DFT results

According to HSE06, a Ge–Ge defect pair (GeAl–GeAl) in α-aluminium oxide (R3̄c) (charge -1, spin 1/2, about C1 symmetry, nucleus: O with 2 Al at 1.80 to 1.92 Å and 2 Ge at 1.90 to 2.15 Å, 1.9 Å from the atom with the most spin) (remark: this charge is never the stable one) has an a_iso(¹⁷O) of -31.1 MHz, an anisotropic part b of the ¹⁷O hyperfine interaction (A∥ = a_iso + 2b) of -10.5 MHz, a CQ(¹⁷O) of 4.13 MHz, an electric field gradient asymmetry parameter of 0.28, a net unpaired spin inside the atomic Voronoi polyhedron of 0.059 electrons and an atomic s spin population ρs (PAW sphere) of 0.004 electrons.